Calculated properties

crystal & case & functional & result \\
\hline
Y-substituted wurtzite AlN (4.17% cation-site substitution) & zero external stress, random alloy modelled by one Al46Y2N48 SQS & r2SCAN+rVV10 & average Z*_Born(Al) for directions perpendicular to c 2.54 e; average Born effective charge of Al along the c axis 2.69 e; average Z*_Born(Y) for directions perpendicular to c 3.21 e; average Born effective charge of Y along the c axis 3.34 e; average Z*_Born(N) for directions perpendicular to c -2.57 e; average Born effective charge of N along the c axis -2.72 e \\
Mg and Zr co-doped wurtzite AlN (16.7% and 16.7% of cation sites, respectively) & zero external stress, random alloy modelled by one Al32Mg8Zr8N48 SQS & r2SCAN+rVV10 & average Z*_Born(Al) for directions perpendicular to c 2.62 e; average Born effective charge of Al along the c axis 2.74 e; average Z*_Born(Mg) for directions perpendicular to c 1.84 e; average Born effective charge of Mg along the c axis 2.03 e; average Z*_Born(Zr) for directions perpendicular to c 3.84 e; average Born effective charge of Zr along the c axis 4.20 e \\
t-phase ZrO2 (P42/nmc) with 6.25% Al (cation-site basis) and 1.56% compensating O vacancies (O-site basis) & zero external stress, random alloy modelled by one Zr30Al2O63 SQS & r2SCAN+rVV10 & ⟨Z*⟩ of Al 3.24 e; ⟨Z*⟩ of Zr 5.37 e; ⟨Z*⟩ of O -2.66 e \\
In-substituted wurtzite AlN (33.3% cation-site substitution) & (0001) thin film under -2% biaxial strain, one quasirandom Al32In16N48 supercell & r2SCAN+rVV10 & average Z*_Born(Al) for directions perpendicular to c 2.57 e; average Born effective charge of Al along the c axis 2.70 e; average Z*_Born(In) for directions perpendicular to c 2.69 e; average Born effective charge of In along the c axis 2.85 e; average Z*_Born(N) for directions perpendicular to c -2.61 e; average Born effective charge of N along the c axis -2.75 e \\
Mg and Ti co-doped wurtzite AlN (8.33% and 8.33% of cation sites, respectively) & zero external stress, random alloy modelled by one Al40Mg4Ti4N48 SQS & r2SCAN+rVV10 & average Z*_Born(Al) for directions perpendicular to c 2.58 e; average Born effective charge of Al along the c axis 2.74 e; average Z*_Born(Mg) for directions perpendicular to c 1.82 e; average Born effective charge of Mg along the c axis 2.12 e; average Z*_Born(Ti) for directions perpendicular to c 3.40 e; average Born effective charge of Ti along the c axis 3.86 e \\
Y-substituted wurtzite Al0.67Sc0.33N (12.5% cation-site substitution) & zero external stress, random alloy modelled by one Al26Sc16Y6N48 SQS & r2SCAN+rVV10 & average Z*_Born(Al) for directions perpendicular to c 2.68 e; average Born effective charge of Al along the c axis 2.74 e; average Z*_Born(Sc) for directions perpendicular to c 3.02 e; average Born effective charge of Sc along the c axis 3.32 e; average Z*_Born(Y) for directions perpendicular to c 3.19 e; average Born effective charge of Y along the c axis 3.42 e \\
w-AlN with 2.08% of the anion sites occupied by C and 2.08% by O & no external stress, supercell composition Al48CN46O & r2SCAN+rVV10 & average Z*_Born(Al) for directions perpendicular to c 2.53 e; average Born effective charge of Al along the c axis 2.68 e; average Z*_Born(N) for directions perpendicular to c -2.53 e; average Born effective charge of N along the c axis -2.69 e; average Z*_Born(C) for directions perpendicular to c -2.52 e; average Born effective charge of C along the c axis -2.91 e \\
Ca and Zr co-doped wurtzite AlN (16.7% and 16.7% of cation sites, respectively) & (0001) thin film under +1% biaxial strain, one quasirandom Al32Ca8Zr8N48 supercell & r2SCAN+rVV10 & average Z*_Born(Al) for directions perpendicular to c 2.65 e; average Born effective charge of Al along the c axis 2.75 e; average Z*_Born(Ca) for directions perpendicular to c 2.16 e; average Born effective charge of Ca along the c axis 2.25 e; average Z*_Born(Zr) for directions perpendicular to c 3.77 e; average Born effective charge of Zr along the c axis 4.08 e \\